Formula	System	Theory	Remark	Lowest removal energy found among the sites, with any ligands supplied by the surface [eV]
Si(110):H with one H on every top-layer Si atom, plus 3.2 adsorbed H per nm²	removal of one surface atom as SiH3(g), in-plane supercell area: 1.25 nm2	RPBE//r2SCAN+rVV10	not checked against measurements; a rebuilt layer, which a real surface needn't reach; an upper bound	2.54
Cl adsorbed on clean Al(100), coverage 18.9 nm⁻²	removal of one surface atom as AlCl(g), in-plane supercell area: 1.27 nm2	rev-vdW-DF2//r2SCAN+rVV10	not checked against measurements; a rebuilt layer, which a real surface needn't reach; an upper bound	0.67
initially bare Si0.5Ge0.5(100), with buckled dimers (p(2×2)), after adsorbing 6.5 HCl per nm²	removal of one surface atom as GeCl4(g), in-plane supercell area: 1.23 nm2	RPBE//r2SCAN+rVV10	not checked against measurements; a rebuilt layer, which a real surface needn't reach; an upper bound; one random arrangement of the alloy	3.19